Simulation summary

We ran PBEsol on a neutral vacant Ag site (Va<sub>Ag</sub>) in BaAg<sub>2</sub>Al<sub>2</sub> (I4/mmm, tetragonal) (25-atom simulation cell) and found that its density of electronic states g(E) within roughly 0.4 eV on either side of the Fermi level is 0.566 states/eV per atom.